First-principles data

Q: What does GGA-PBEsol give for Rb2AgCoCl6 in P-3m1?
A: The V/N is 26.4 Å³ per atom.

Q: What does HSE06 hybrid DFT give for RuCo2NiRhAl5 in Amm2?
A: The calculated bandgap energy is 0.00 eV.

Task: estimate the AM05 result for V4C2SnPb in P-6m2 (remark: doubtful: it includes the strain energy of another functional's geometry).
Answer: formation energy per atom -0.32 eV atom⁻¹

Task: estimate the PET-OMat-S (machine-learned potential) result for FePt6In in P4/mmm.
Answer: elastic constant C44 73.34 GPa, VRH Poisson's ratio 0.367, longitudinal sound velocity vl (polycrystalline) 3.946 km/s, aggregate shear-wave velocity VS 1.811 km/s and θD from elastic constants 242.5 K